DFT results

Task: estimate the harmonic transition-state theory on optB88-vdW//rev-vdW-DF2 result for the reaction HCOOH* + O* → HCOO* + OH* on Mo(110) precovered with 10.7 O per nm² (surface cell area 1.12 nm²) (remark: the same calculation in rev-vdW-DF2 missed its lab check on clean surfaces' barriers; the layer rearranges into a lower form than its reference; the layer has a lower arrangement that the search missed).
Answer: lg(k$_{f}$/s⁻¹) at 200 °C, site-normalised, unit coverages 11.5, lg(k$_{f}$/s⁻¹) at 300 °C, site-normalised, unit coverages 11.8 and lg(k$_{f}$/s⁻¹) at 400 °C, site-normalised, unit coverages 12.0

Q: What does harmonic transition-state theory on optB88-vdW//rev-vdW-DF2 give for the reaction Ru(acac)2(CO)2* + O* → Ru(acac)(CO)2* + CH3C(O)2CHC(CH3)O* on Ru(0001) (acac: acetylacetonate) (remark: the same calculation in rev-vdW-DF2 missed its lab check on barriers; only an estimate, as no saddle converged)?
A: The lg(k$_{f}$/s⁻¹) at 200 °C, site-normalised, unit coverages is 2.8, the lg(k$_{f}$/s⁻¹) at 300 °C, site-normalised, unit coverages is 4.7, the lg(k$_{f}$/s⁻¹) at 400 °C, site-normalised, unit coverages is 6.1 and the log10 k$_{b}$ (s⁻¹ per site, unit coverages) at 300 °C is 2.7.

Q: What does harmonic transition-state theory on rev-vdW-DF2 give for the reaction Ir(hfac)(CO)2* + O* → Ir(CO)2* + CF3C(O)2CHC(CF3)O* on Ir(211) (hfac: hexafluoroacetylacetonate) (remark: this method missed its lab check on barriers; the path may rise further; only an estimate, as no saddle converged)?
A: The lg(k$_{f}$/s⁻¹) at 200 °C, site-normalised, unit coverages is -5.3, the lg(k$_{f}$/s⁻¹) at 300 °C, site-normalised, unit coverages is -1.9, the lg(k$_{f}$/s⁻¹) at 400 °C, site-normalised, unit coverages is 0.5 and the log10 k$_{b}$ (s⁻¹ per site, unit coverages) at 300 °C is 1.1.

Task: estimate the harmonic transition-state theory on RPBE//rev-vdW-DF2 result for the surface reaction H$_{2}$O(ads) + O(ads) → 2 OH(ads) on Rh(211) (remark: the barrier may be too low, as DFT didn't follow the whole path; a lower minimum lies just before the saddle).
Answer: lg(k$_{f}$/s⁻¹) at 200 °C, site-normalised, unit coverages 9.5, lg(k$_{f}$/s⁻¹) at 300 °C, site-normalised, unit coverages 9.7 and lg(k$_{f}$/s⁻¹) at 400 °C, site-normalised, unit coverages 9.9